DFT results

Ag solute in Nb4N3 in I4/mmm (element-rich limits at μi = μi(pure element) or where a vacancy formation energy reaches zero, other compounds neglected) was studied in optB86b-vdW on r2SCAN geometries (remark: the same calculation in r2SCAN missed its lab check), where its activation energy for Nb-vacancy-mediated diffusion at equilibrium under Nb-rich conditions, referenced to the most stable site equals 5.20 eV and its activation energy for Nb-vacancy-mediated diffusion at equilibrium under N-rich conditions, referenced to the most stable site equals 3.19 eV.
Within RPBE on r2SCAN geometries, dissolved Sn in Nb2N in P-31m (rich limits set by the pure elements or spontaneous vacancies, ignoring other compounds) (remark: the same calculation in r2SCAN missed its lab check; this route is in doubt) is found to have an activation energy for Nb-vacancy-mediated diffusion at equilibrium under Nb-rich conditions, referenced to the most stable site of 5.38 eV and an activation energy for Nb-vacancy-mediated diffusion at equilibrium under N-rich conditions, referenced to the most stable site of 4.16 eV.
Within PBEsol on r2SCAN geometries, dissolved Fe in NbSi2 in P6222 (rich limits set by the pure elements or spontaneous vacancies, ignoring other compounds) (remark: the same calculation in r2SCAN missed its lab check; this route is in doubt) is found to have an activation energy for Nb-vacancy-mediated diffusion at equilibrium under Nb-rich conditions, referenced to the most stable site of 9.44 eV and an activation energy for Nb-vacancy-mediated diffusion at equilibrium under Si-rich conditions, referenced to the most stable site of 6.45 eV.
Rh solute in NbN in P-6m2 (element-rich limits at μi = μi(pure element) or where a vacancy formation energy reaches zero, other compounds neglected) was studied in r2SCAN meta-GGA (remark: this method missed its lab check), where its activation energy for Nb-vacancy-mediated diffusion at equilibrium under Nb-rich conditions, referenced to the most stable site equals 5.55 eV and its activation energy for Nb-vacancy-mediated diffusion at equilibrium under N-rich conditions, referenced to the most stable site equals 2.89 eV.